| formula | method | remark | result |
|---|---|---|---|
| In0.875Al0.125As0.75Sb0.25/InAs on InAs(001) | HSE06 + spin-orbit coupling | - | ΔE_c (InAs relative to In0.875Al0.125As0.75Sb0.25) -0.209 eV; ΔE_v (In0.875Al0.125As0.75Sb0.25 relative to InAs) 0.232 eV; calculated energy gap of In0.875Al0.125As0.75Sb0.25 0.277 eV; calculated energy gap of InAs 0.300 eV |
| Ca2V2O7(101) [P-1] on top of ZrO2(100) [Pca2_1], fit 2 | r2SCAN+rVV10 with HSE06 band edges | - | ΔE_v (Ca2V2O7 relative to ZrO2) 0.162 eV; ΔE_c (Ca2V2O7 relative to ZrO2) -0.829 eV |
| HfN(100) [Fm-3m]/Rb2HgO2(001) [I4/mmm] interface | r2SCAN+rVV10 with HSE06 band edges | this method failed a lab check: a barrier's change between two metals on one substrate | barrier height Φ_Bn 0.910 eV; barrier height Φ_Bp 2.48 eV |
| Pt(111) coating on KBr(001) | r2SCAN+rVV10 | - | interface distance d_int 2.84 Å |
| Ag(100) [Fm-3m]/Cu2SiSe3(010) [Cc] interface | r2SCAN+rVV10 with HSE06 band edges | this method failed a lab check: a barrier's change between two metals on one substrate | barrier height Φ_Bn 0.736 eV; barrier height Φ_Bp 0.677 eV |
| ScB2(10-11) [P6/mmm]/CaCd2As2(0001) [P-3m1] interface | r2SCAN+rVV10 with HSE06 band edges | this method failed a lab check: a barrier's change between two metals on one substrate | barrier height Φ_Bn 0.357 eV; barrier height Φ_Bp 0.548 eV |
| Sb2Se3(100) [Pnma]/Si(100) [Fd-3m] | r2SCAN+rVV10 | - | shortest nearest-neighbor distance across the interface 2.39 Å; interface dipole barrier -0.0627 eV |
| Al3Zr on amorphous ZrO2 | r²SCAN | a learned potential made the glass; this method failed a lab check: effective work function on HfO₂ | WF_eff 3.73 eV |